| compound | symmetry | case | method | remark | result |
|---|---|---|---|---|---|
| Ba$_2$AgSb (barium silver antimonide) | Fm$\bar{3}$m, cubic | +0.5% biaxial strain parallel to (110) | GGA-PBE | - | V/N 37 Å3/atom |
| TaTiSi$_2$ (tantalum titanium silicide) | R$\bar{3}$m, rhombohedral | - | GGA-PBE | - | electronic density of states near the Fermi level (within about 0.2 eV) 0.600 states/eV per atom; mean magnitude of the group velocity on the Fermi surface 4.072 10⁵ m/s |
| CsF$_6$NaRbSc | P4/nmm, tetragonal | - | GGA-PBE | - | energy difference ΔE with respect to the F$\bar{4}$3m ordered configuration -2.145 meV per atom |
| AlAs$_2$Ga$_2$Sb | Cm, monoclinic | - | PET-OMAD-S+D3(BJ) (machine-learned potential) | without LO-TO splitting | maximum zone-center phonon frequency (no LO-TO splitting) 359 cm⁻¹ |
| RhPtAl$_2$ intermetallic | C2/m, monoclinic | - | GGA-PBEsol | without LO-TO splitting | maximum zone-center phonon frequency (no LO-TO splitting) 337 cm⁻¹ |
| hexagonal close-packed Re | - | - | GGA-PBE | - | electronic density of states near the Fermi level (within about 0.2 eV) 0.862 states/eV per atom; mean magnitude of the group velocity on the Fermi surface 5.364 10⁵ m/s |
| La$_3$N$_3$O$_4$Ti$_2$ | I$\bar{4}$m2, tetragonal | +2% strain along the [110] axis, no transverse cell relaxation | GGA-PBE | - | effective mass of electrons 0.49 m_e |
| MoSTe | - | two-dimensional structure, ε$_{biax}$ = +1.5% in plane | GGA-PBE | doubtful | ionization potential 4.3 eV |
| PbCdSe$_2$ (lead cadmium selenide) | R$\bar{3}$m, rhombohedral | pressurized to 1 GPa | GGA-PBEsol | - | V/N 25 Å3/atom |
| MgSnNb$_2$O$_8$ (magnesium tin niobium oxide) | Amm2, orthorhombic | - | GGA-PBE | - | V/N 14 Å3/atom |
| ZnGa$_2$Se$_4$ (zinc gallium selenide) | - | two-dimensional structure | r²SCAN | - | electron affinity χ 4.1 eV |
| TiWN (titanium tungsten nitride) | P31m, trigonal | - | GGA-PBE | - | lowest ω$_{opt}$(Γ) (< 0 if imaginary) 133.7 cm⁻¹ |
| HfS$_3$SeTa | P3m1, trigonal | -2.25% [1$\bar{1}$00] uniaxial strain | PBE+D3(BJ) | - | lattice parameter along the a axis 3.440 Å; lattice constant c 11.73 Å; mass density 7.284 g/cm^3; nearest-neighbor distance averaged over all atoms 2.509 Å; shortest bond length from Hf to its first coordination sphere 2.504 Å; maximum distance from Hf to its first-shell neighbors 2.521 Å |
| Co$_2$Cu$_3$ intermetallic | R$\bar{3}$m, rhombohedral | - | DFT-LDA | doubtful: it includes the strain energy of another functional's geometry | ΔH$_f$ 0.1 eV/atom |
| WMoS$_4$ (tungsten molybdenum sulfide) | - | two-dimensional structure, ε$_{biax}$ = +2.25% in plane | GGA-PBE | - | electron affinity χ 4.5 eV |
| Mg$_3$Zn$_5$O$_8$ (magnesium zinc oxide) | Pm, monoclinic | - | DFT-LDA | - | theoretical direct band gap 1.558 eV |